Simulation summary

| crystal | case | method | remark | areal density of N-N bonds [per nm²] | shortest length of N-N bonds [Å] | mean length of N-N bonds [Å] |
|---|---|---|---|---|---|---|
| zero-bias junction of FE Hf₀.₅Zr₀.₅O₂(001) (Pca2_1) with O-terminated RuO₂(100) on both sides | 8 cation planes thick, ordered alloy, rutile RuO2 strained to fit the film, abrupt single-domain model, polarization counted from cubic fluorite, with 1/2 O removed and 1/2 N added for each outermost cation at its top interface, polarized toward the top interface, at the interface that the polarization points toward | r2SCAN+rVV10 | not checked against measurements; an electrode reconstructed; the film became distorted at an interface; the film reconstructed here | 1.3 | 1.20 | 1.20 |